At the TASK level, nitrogen on the oxygen site near the interface of SiO$_2$ on polar-face Al$_{0.25}$Ga$_{0.75}$N (1.3 Å into the amorphous SiO2 from interface 1, the metal face, (0001), of Al0.25Ga0.75N against SiO2, at a site bonded to 1 Ga + 2 Si) (remark: one site in one model; shallow levels aren't counted) shows a stable defect charge at E$_F$ − E$_V$ = 0, with E$_V$ that of Al$_{0.25}$Ga$_{0.75}$N of 0.00 e and an equilibrium charge state with E$_F$ at the conduction band edge of Al$_{0.25}$Ga$_{0.75}$N of -1 e.